At the r²SCAN level, Ni4Au2Cu2Ag (Cm, No. 8) shows a formation energy from the elements of 0.14 eV atom⁻¹.
At the rev-vdW-DF2 level, BaCuSe2 (P4/nmm, No. 129) (remark: doubtful: it includes the strain energy of another functional's geometry) shows a formation energy from the elements of -1.15 eV atom⁻¹.
At the DFT-LDA level, an atomically thin sheet of WMoO6 (Pm, No. 6) (1L nanosheet) (remark: doubtful: it includes the strain energy of another functional's geometry) shows a formation energy from the elements of -2.31 eV atom⁻¹.
According to PET-OMat-S (machine-learned potential), TiMnSb (Pnma, No. 62) has a formation energy from the elements of -0.26 eV atom⁻¹.
At the SevenNet-l3i5+D3(BJ) (machine-learned potential) level, TiSi3O8 (P3m1, No. 156) shows a formation energy from the elements of -2.79 eV atom⁻¹.
At the r²SCAN level, Ir2Cu3Al3 (P3m1, No. 156) shows a formation energy from the elements of -0.40 eV atom⁻¹.
At the vdW-DF3-opt2 level, CsRb3Ba4As2Sb2 (I4mm) (remark: doubtful: it includes the strain energy of another functional's geometry) shows a formation energy from the elements of -0.76 eV atom⁻¹.
At the PET-MAD-S 1.6 (machine-learned potential) level, Ba6GaBiSb (P-6) shows a formation energy from the elements of -0.85 eV atom⁻¹.
At the TM level, an atomically thin sheet of InGaSTe (R3m, No. 160) (1L nanosheet) (remark: doubtful: it includes the strain energy of another functional's geometry) shows a formation energy from the elements of -0.39 eV atom⁻¹.
According to SevenNet-0 (machine-learned potential), SrSbO2Cl (P21/m, No. 11) has a formation energy from the elements of -2.14 eV atom⁻¹.
According to r²SCAN, GeTaO3 (C2, No. 5) has a formation energy from the elements of -2.19 eV atom⁻¹.
According to r²SCAN, TiNbSi (P-62m, No. 189) has a formation energy from the elements of -0.73 eV atom⁻¹.
At the SevenNet-0 (machine-learned potential) level, Ti3VPd8 (C2/m, No. 12) shows a formation energy from the elements of -0.57 eV atom⁻¹.
At the HSE level, CaGa4O7 (C2/c, No. 15) shows a formation energy from the elements of -2.19 eV atom⁻¹.
At the MACE-MPA-0 (machine-learned potential) level, Nb2FePd (P4/mmm, No. 123) shows a formation energy from the elements of -0.16 eV atom⁻¹.
At the HSE level, Fr2Se (Fm-3m) shows a formation energy from the elements of -1.07 eV atom⁻¹.